Simulation summary

| Compound | Symmetry | System | Method | Remark | Lattice thermal conductivity at room temperature for a defect concentration of 1 × 10²¹ cm⁻³ [W/m-K] |
|---|---|---|---|---|---|
| diamond cubic Si | Fd-3m | O on Si's site, neutral, O relaxed off the site, like an interstitial beside a vacancy | PBEsol (partly with r2SCAN force constants) + T-matrix and Boltzmann transport | the same calculation in r2SCAN missed its lab check; rough, as it's largely extrapolated to long waves; from a small supercell, whose images affect the defect strongly | 12.8 |